Simulation summary

unmodified anatase TiO2(001), etch step *TiCl3 + HCl(g) → *TiCl3-Cl + H (on 1 Cl) (HCl splitting its H-Cl bond; once the site has reacted with 3 HCl), 1.28 nm² supercell | r²SCAN+rVV10 (remark: the saddle covers only a later part of the step; the surface is metastable, as it has a lower form) | Bader charge of the reacting Ti at the TS 2.25 e | Bader charge of the reacting O at the TS -1.06 e | Bader charge of the reacting Cl at the TS -0.38 e | Bader charge of the reacting H at the TS 0.39 e